1. bare α-quartz SiO2(0001), closed by siloxane bridges, gain peak (mostly the antisymmetric C-H stretch of CH3 bonded to N; the higher in wavenumber of 2 such) in the infrared difference spectrum (after less before, reacting groups only, field normal to the surface, 20 cm-1 line width) of the step SiMe3(NMe2) → SiMe3* + NMe2*, 1.4 nm² cell: r²SCAN+rVV10 (remark: such values missed their lab check in r2SCAN+rVV10; the product may have lower forms) harmonic wavenumber 3137 cm-1
2. β-Si$_3$N$_4$(0001) surface terminated with 6.0 NH$_2$ and 6.0 NH per nm², band of the antisymmetric Si-N stretch of NH2 bonded to two Si (one mode per cell) at the reacting site after the step N-MoCl4* + NH3 → N-MoCl3(NH2)* + HCl (earlier: MoCl5 binds at N-H and loses Cl as HCl; one surface proton had also moved), 1.5 nm² cell: PBEsol (remark: such values missed their lab check in r2SCAN+rVV10; the product may have lower forms; less sure, as it couples to atoms that were held) harmonic wavenumber 734 cm-1
3. aminated monoclinic HfO$_2$(001) with 3.8 bridging NH$_2$ and 3.8 bridging OH per nm², band of the O-H stretch of hydrogen-bonded OH bonded to two Hf (one mode per cell) at the reacting site before the step N-H* + SiMe3(NMe2) → N-SiMe3* + HNMe2, 1.1 nm² cell: rev-vdW-DF2 (remark: such values missed their lab check in r2SCAN+rVV10) harmonic wavenumber 2908 cm-1